Simulation summary

Compound	Space group	experiment	Theory	Length of lattice vector a [angstrom]
rock-salt KCl	Fm-3m	a = 6.29 Å (300 K)	r²SCAN+D4	6.269